DFT results

* 1T-Se2Ti, pressure: 4 GPa, input structure: P-3c1: GAM (remark: doubtful: it includes the strain energy of another functional's geometry) enthalpy relative to the R-3m structure -25.07 meV/atom